Computed values

Calculations on LaMn2C3 in Cmcm, orthorhombic with DFT-r2SCAN yield a largest spin moment within a sphere of 1.62 μB and a best other order less best altermagnet of -150 meV per magnetic atom.
With DFT-HSE06, we obtain for BaAgRu2O8 in C2/m, monoclinic a computed band gap of 0.0 eV.
Calculations on GdMn2Ge2 in I4/mmm with DFT-r2SCAN yield a states at the Fermi level per eV per atom of its element (Gd 5d) of 0.66, a states at the Fermi level per eV per atom of its element (Gd 4f) of 0.035, a states at the Fermi level per eV per atom of its element (Mn 3d) of 0.60, a states at the Fermi level per eV per atom of its element (Ge 4s) of 0.028 and a states at the Fermi level per eV per atom of its element (Ge 4p) of 0.21.
Calculations on K2NaNbO4 in I-4 with r2SCAN+SOC yield a r2SCAN gap with the coupling of 4.72 eV.
With DFT-r2SCAN, we obtain for Ta3SiN in Cmcm an electrons per atom (filled shells, Ta 5d) of 3.9, a band centre from the Fermi level (filled shells, Ta 5d) of -3.44 eV, an electrons per atom (filled shells, Si 3p) of 2.9, a band centre from the Fermi level (filled shells, Si 3p) of -4.47 eV, an electrons per atom (filled shells, N 2p) of 4.1 and a band centre from the Fermi level (filled shells, N 2p) of -6.61 eV.
With r2SCAN+rVV10, we obtain for C5H4ClNO2 in P21/c, monoclinic an electron mass (at 24° from [101]) of 2.2 m_e, an electron mass (along b) of 12 m_e and an electron mass (along [10−1]) of 16 m_e.
Calculations on NaLiFe2Si4O12 in C2 with r2SCAN+U shifted to the HSE06 gap yield a refractive index at 589 nm (perpendicular to the ab plane) of 1.76, a refractive index at 589 nm (along b) of 1.78 and a refractive index at 589 nm (along a) of 1.80.
Calculations on V3Ru7 in Immm, orthorhombic with DFT-r2SCAN yield a reflectance (450 nm) of 70 %, a reflectance (550 nm) of 69 %, a reflectance (633 nm) of 69 % and a reflectance (650 nm) of 69 %.
With DFT-r2SCAN, we obtain for Li8PtO6 in R-3, rhombohedral a bulk over shear modulus of 1.59, a longitudinal sound speed of 6.58 km/s, a transverse sound speed of 3.85 km/s, a mean sound speed of 4.27 km/s, a Debye temperature of 626 K and a minimum lattice thermal conductivity of 1.9 W/(m K).
With DFT-r2SCAN, we obtain for MgAuP in P3m1 a plasma frequency of 3.94 eV, a rms Fermi velocity of 8.07 ×10⁵ m/s, a resistivity times mean free path of 25.9 ×10⁻¹⁶ Ω m², a lowest plasma frequency of 3.50 eV, a highest plasma frequency of 4.15 eV and a resistivity times mean free path along best axis of 24.6 ×10⁻¹⁶ Ω m².
With DFT-r2SCAN, we obtain for Y2Pd4AlSn in P-3m1, trigonal a states at the Fermi level of 0.57 per eV per atom.
With DFT-r2SCAN, we obtain for the 193Ir Mössbauer spectrum of MgIr2Zn3Ge2 in P3m1 a mean isomer shift against Ir metal of 0.22 mm/s.